Within DFT (PBEsol), Li3ClI2 [Imm2, #44] (remark: without LO-TO splitting) is found to have a maximum zone-center phonon frequency (no LO-TO splitting) of 361 cm⁻¹. Nb2C [Pnnm, #58] was studied in PBEsol+DMFT, where its largest lasting magnetic moment of any d shell in the paramagnetic regime equals 0.000 μ_B, its max. instantaneous d moment equals 1.687 μ_B and its quasiparticle mass enhancement equals 1.077. A Nb-on-Zr substitution in Y4ZrSi3 [P-31m, #162] (1-in-4 replacement) was studied in DFT (PBEsol), where its ΔE_sub equals 0.48 eV. Within HSE06 hybrid DFT, a (010) slab of AgSn2Bi [P21/m, #11] (13.0 Å thin film) is found to have a calculated E_gap of 0.00 eV. Within r2SCAN meta-GGA, a neutral Ge-site vacancy (9-fold site) in Ti5Ge3 [Fmmm, #69] (32-atom host supercell, Ti-rich regime) is found to have a defect formation enthalpy ΔHf of 1.18 eV. Within r2SCAN meta-GGA, Mg3AuZn8 [Cm] is found to have a density of states within about 0.4 eV of the Fermi energy of 0.220 states/eV per atom. A Pt-on-Ni substitution (6-fold site) in Ni2AuSe3 [P-3m1, #164] (1-in-12 replacement) was studied in PBEsol+DMFT, where its largest lasting magnetic moment of any d shell in the paramagnetic regime equals 0.082 μ_B and its max. instantaneous d moment equals 1.076 μ_B. Cd substituting for Pb in alpha-PbO [P4/nmm] (1 in 16) was studied in PET-OMat-S (machine-learned potential) (remark: doubtful: it includes the strain energy of another functional's geometry), where its ΔE_sub equals 0.94 eV. A (100) slab of Hf2TiN3 [P21/m, #11] (16.2 Å thin film) was studied in r2SCAN+SOC, where its density of states within about 0.2 eV of the Fermi energy equals 0.391 states/eV per atom. A (010) slab of Mg2CdZnSe4 [Cm, #8] (8.3 Å thin film) was studied in HISS, where its ionisation energy equals 6.99 eV. A neutral Ru-site vacancy in RuPd7 [Fm-3m, #225] (32-atom host supercell, Ru-rich regime) was studied in MACE-MPA-0 (machine-learned potential), where its defect formation enthalpy ΔHf equals 0.32 eV. A (100) slab of Li2AgAsS4 [I-42m, #121] (8.3 Å thin film) was studied in r2SCAN+rVV10, where its calculated E_gap equals 1.11 eV. Within HSE06 hybrid DFT, a neutral O-site vacancy (site 3 of 4) in Mg7NiO8 [P4/mmm, #123] (32-site supercell, all Δμ = 0 relative to the elemental phases) (remark: doubtful: it includes the strain energy of another functional's geometry) is found to have a defect formation enthalpy ΔHf of 7.10 eV. A (100) slab of SrRhNiGa2 [I-4m2, #119] (6.2 Å thin film) was studied in PBEsol+DMFT, where its largest lasting magnetic moment of any d shell in the paramagnetic regime equals 0.084 μ_B, its max. instantaneous d moment equals 1.143 μ_B and its quasiparticle mass enhancement equals 1.144. A (10-10) slab of TiMn2O6 [P-31m, #162] (4.1 Å thin film) was studied in r2SCAN meta-GGA (remark: not the ground state), where its E_vac − EF equals 5.91 eV. A (11-20) slab of BaAgSi [P63/mmc, #194] (6.6 Å thin film) was studied in MS0, where its density of states within about 0.2 eV of the Fermi energy equals 0.628 states/eV per atom.